| formula | space group | method | ρ [g/cm³] | energy above the lowest-energy combination of other phases [meV atom⁻¹] | cohesive energy per atom [eV atom⁻¹] |
|---|---|---|---|---|---|
| Na2AuAs | Cmcm | r²SCAN+rVV10 | 6.01 | -76 | 2.84 |